DFT results

Q: What does optB88-vdW//rev-vdW-DF2 give for the reaction Ru(PF3)* → Ru* + PF3* on Ru(0001) precovered with 9.8 O per nm² (1.02 nm² cell) (remark: the same calculation in rev-vdW-DF2 missed its lab check on clean surfaces' barriers; the barrier may be too high, as the path starts above the reactants' lowest state; the saddle has no imaginary mode on a rigid slab; the clean surface's value is doubtful)?
A: The energy of the transition state less that on the clean surface, both relative to the gas is 1.67 eV.

Task: estimate the optB88-vdW//rev-vdW-DF2 result for the reaction Mo((CH3)3CN)2(N(CH3)2)2* → Mo(CH3C(CH2)(CH3)N)((CH3)3CN)(N(CH3)2)2* + H* on Mo(110) precovered with 3.4 N(CH3)2 per nm² (1.75 nm² cell) (remark: the same calculation in rev-vdW-DF2 missed its lab check on clean surfaces' barriers; the layer rearranges into a higher form than its reference, and a lower one may exist; it binds differently on the clean surface).
Answer: energy of the transition state less that on the clean surface, both relative to the gas 4.03 eV

Q: What does RPBE//rev-vdW-DF2 give for CCHCHCHCO* → CCHCHCHC* + O* on Rh(111) with 7.9 × 10¹⁴ O atoms/cm² present beforehand (1.01 nm² cell) (remark: the barrier may be too high, as the path starts above the reactants' lowest state; the layer rearranges into a higher form than its reference, and a lower one may exist; the search may have missed a lower arrangement of the layer)?
A: The energy of the transition state less that on the clean surface, both relative to the gas is 2.57 eV.

Task: estimate the r2SCAN+rVV10//rev-vdW-DF2 result for the reaction Si3H8* → SiH3SiH2* + SiH3* on Si-terminated tetragonal MoSi2(112) precovered with 12.1 O per nm² (1.24 nm² cell) (remark: the same calculation in rev-vdW-DF2 missed its lab check on clean surfaces' barriers; the layer has a lower arrangement that the search missed; the surface itself rearranges; may include a further rebuilding of the surface; a lower path, on which other bonds change too, may exist; only an estimate, as no saddle converged; it binds differently on the clean surface).
Answer: energy of the transition state less that on the clean surface, both relative to the gas 0.61 eV

Task: estimate the rev-vdW-DF2 result for the reaction Ir(MeCp)(chd)* + O* → Ir(cyclo[C(CH2)CHCHCHCH])(chd)* + OH* on Ir(111) precovered with 5.0 O per nm² (1.61 nm² cell, chd: 1,3-cyclohexadiene) (remark: this method missed its lab check on clean surfaces' barriers; the clean surface's cell may differ in width).
Answer: energy of the transition state less that on the clean surface, both relative to the gas 0.38 eV

Q: What does RPBE//rev-vdW-DF2 give for the reaction Cu(acac)2* → Cu(acac)* + acac* on Al-terminated θ-CuAl2(001) precovered with 21.9 Cu per nm² (1.83 nm² cell, acac: acetylacetonate) (remark: the barrier may be far too high, as the path may not begin at the reactant's lowest pose; the surface itself rearranges; counts from the reactant's rearranged layer; the layer is metastable; the clean surface's value is doubtful; it binds differently on the clean surface; the top lies below the separated reactants or products)?
A: The energy of the transition state less that on the clean surface, both relative to the gas is 1.03 eV.